| Crystal | Space group | Case | Method | Remark | Result |
|---|---|---|---|---|---|
| ZrZn2K2S5 | C2/m | - | DFT (r2SCAN) | - | net magnetization 0.00 μB per atom |
| Mo3IrZn | Cmmm | (100) surface | DFT (r2SCAN) | on (100), nearest to Ir | E_ads(dissociated CH4, adjacent fragments, r2SCAN) 0.42 eV |